1. monoclinic Ti$_2$Mn$_4$Ga$_3$ [C2/m, no. 12]: DFT-r2SCAN net magnetic moment 0.0 μB/atom
2. monoclinic Sc$_4$FeTe [C2/c, no. 15]: DFT-r2SCAN net magnetic moment 0.0 μB/atom
3. tetragonal LaMoMnSi$_2$ [I$\bar{4}$m2, no. 119]: DFT-r2SCAN net magnetic moment 0.4 μB/atom
4. Ru2ZnSn [Fm-3m]: DFT-r2SCAN net magnetic moment 0.1 μB/atom
5. Na4CrSbO6 [C2]: r²SCAN+U net magnetic moment 0.0 μB/atom
6. monoclinic Sr$_2$EuPtO$_6$ [P2$_1$/c, no. 14]: DFT-r2SCAN net magnetic moment 0.5 μB/atom
7. tetragonal Na$_2$CaPuF$_8$ [I$\bar{4}$m2, no. 119]: r²SCAN+U net magnetic moment 0.3 μB/atom
8. triclinic CsV$_2$Br$_8$ [P$\bar{1}$, no. 2]: r²SCAN+U+rVV10 net magnetic moment 0.3 μB/atom
9. trigonal Ra$_3$Sc$_2$AmO$_9$ [P$\bar{3}$m1, no. 164]: DFT-r2SCAN net magnetic moment 0.2 μB/atom
10. rhombohedral Cd$_2$MnNpO$_6$ [R$\bar{3}$, no. 148]: r²SCAN+U net magnetic moment 0.6 μB/atom
11. YMn5Si3 [Cmcm]: DFT-r2SCAN net magnetic moment 0.0 μB/atom
12. monoclinic KNaV$_4$O$_9$·2H$_2$O [C2/c, no. 15]: r²SCAN+U net magnetic moment 0.0 μB/atom
13. CrB-type zirconium cobalt: DFT-r2SCAN net magnetic moment 0.0 μB/atom
14. KCdRuCl6 [P312]: r²SCAN+rVV10 net magnetic moment 0.0 μB/atom
15. monoclinic Tl$_3$La$_2$PuS$_6$ [C2/m, no. 12]: r²SCAN+rVV10 net magnetic moment 0.0 μB/atom
16. monoclinic MgV$_3$O$_8$ [C2/c, no. 15]: r²SCAN+U net magnetic moment 0.0 μB/atom
17. orthorhombic V$_3$BO$_6$ [Pnma, no. 62]: r²SCAN+U net magnetic moment 0.6 μB/atom
18. monoclinic Sc$_8$Ag$_2$Sn [C2/m, no. 12]: DFT-r2SCAN net magnetic moment 0.0 μB/atom
19. hexagonal Hf$_3$Zr$_3$VBi$_2$ [P$\bar{6}$2m, no. 189]: DFT-r2SCAN net magnetic moment 0.1 μB/atom
20. hexagonal Sc$_6$NiAl$_2$ [P$\bar{6}$2m, no. 189]: DFT-r2SCAN net magnetic moment 0.3 μB/atom
21. orthorhombic Ni$_3$VTe$_2$S$_2$ [Cmm2, no. 35]: DFT-r2SCAN net magnetic moment 0.3 μB/atom
22. hexagonal Y$_7$Ag$_3$ [P6$_3$mc, no. 186]: DFT-r2SCAN net magnetic moment 0.2 μB/atom
23. Eu2Mg(BO3)2 [C2/m]: DFT-r2SCAN net magnetic moment 1.3 μB/atom
24. monoclinic Ga$_2$VBr$_8$ [C2/m, no. 12]: r²SCAN+U+rVV10 net magnetic moment 0.0 μB/atom